We ran r2SCAN+rVV10 on Fe4NaS4 in No. 8 and found that its largest atomic moment is 2.93 μB, its magnetisation is 0.00 T and its lead of parallel spins over the best other order is -130 meV per magnetic atom.
We ran r2SCAN on SrPtSi in P63/mmc and found that its net magnetic moment is 0.00 μB per atom.
We ran r2SCAN+U on NbMnF6 in No. 2 and found that its formation energy is -3.16 eV per atom.
When Cr3AlO6 in No. 3 is calculated with r2SCAN+U, the net magnetic moment is 0.00 μB per atom.
We ran PBE on Zr3Cu2K2Se8 in No. 12 and found that its net magnetic moment is 0.00 μB per atom.
When Mg3PN in Pm-3m is calculated with r2SCAN+rVV10, the volume is 14.2 Å³ per atom.
When Pd2I5Br in C2 is calculated with HSE06, the calculated band gap is 0.47 eV.
We ran HSE06 on InZn2CsF6 in No. 225 and found that its calculated least direct gap is 4.95 eV, its density is 5.52 g/cm³ and its energy above competing phases is 76 meV/atom.
We ran r2SCAN+U on FeCuNaF6 in No. 7 and found that its formation energy is -2.45 eV per atom.
When Co2ZnCs2Te4 in No. 134 is calculated with r2SCAN+rVV10, the volume is 32.2 Å³ per atom.
When SnPb2F6 in No. 12 is calculated with PBE, the volume is 19.0 Å³ per atom.
We ran r2SCAN on MgY4S7 in No. 8 and found that its formation energy is -2.27 eV per atom.
We ran G0W0 from r2SCAN on ZrBrCl in No. 11 (start: r²SCAN) and found that its least direct gap by G0W0 from r2SCAN is 0.95 eV and its excess of the least direct gap over the band gap by G0W0 from r2SCAN is 0.02 eV.
When Sn3NaSbTe5 in No. 160 is calculated with HSE06, the calculated band gap is 0.29 eV.
When MnCoCs2S4 in No. 44 is calculated with r2SCAN, the formation energy is -1.06 eV per atom.
When Ba2CdC6N6 in No. 5 is calculated with r2SCAN, the density is 2.83 g/cm³, the energy above competing phases is 326 meV/atom and the cohesive energy is 5.49 eV/atom.